DFT results

At the r2SCAN meta-GGA level, La₃Pd₈Sr (R3m) shows a volume-normalised absorption cross-section of a small spherical particle in water over 400–700 nm of 14 μm²/μm³ and a volume-normalised absorption cross-section of a small spherical particle in water over 700–1350 nm of 5.3 μm²/μm³.
According to r2SCAN meta-GGA, ordered Ba₀.₅Ca₀.₅HPO₄ (P2₁/c) has a m_e* at 8° from the ab-plane normal of 0.49 m₀, an effective electron mass in the b direction of 0.53 m₀ and an electron effective mass along a direction 8° from [100] of 0.54 m₀.
At the r2SCAN meta-GGA level, BaLaPdSr₂ (P4/mmm) shows an unscreened plasma energy of the conduction electrons of 2.16 eV, a lowest unscreened intraband plasma energy over electric-field directions of 2.04 eV, a lowest bulk plasmon energy of 8.05 eV, a −Re(ε)/Im(ε) at a wavelength of 633 nm of 0.41, a solar-weighted absorptance of an optically thick sample of 44 % and a VLT (10 nm film) of 42 %.
At the r2SCAN meta-GGA level, FeRh₂Ta (P4/mmm) shows a ρ × λ (worst axis) of 14.5 ×10⁻¹⁶ Ω m² and a spin polarization P of the electric current of -43 %.
According to r2SCAN+rVV10, Ho2SiAt2 (R-3m) has an electron DOS mass m_de of 1.5 m₀, an effective density of states in the conduction band at room temperature of 4.8e+19 cm⁻³, an energy separation to the next conduction band of 2.62 eV, an effective mass of holes of 0.66 m₀, a hole density-of-states effective mass of 1.4 m₀ and a valence-band effective DOS at room temperature of 4.1e+19 cm⁻³.
At the r2SCAN meta-GGA level, 151Eu Mössbauer spectroscopy of Bi₂EuS₄ (Pnma) shows a europium isomer shift referenced to EuF₃ of -12.0 mm/s, a Eu quadrupole coupling constant of -4.51 mm/s, an EFG V_zz (Eu) of -3.59 ×10²¹ V/m² and an asymmetry parameter of the electric field gradient at Eu of 0.57.
At the r2SCAN meta-GGA level, CoFeP₂Zr (I-4m2) shows a magnetic moment per atom of 0.00 μB per atom.
According to r2SCAN+U+rVV10, Tl2VBr2Cl4 (C2/m) has a bulk modulus B_0 of 22 GPa.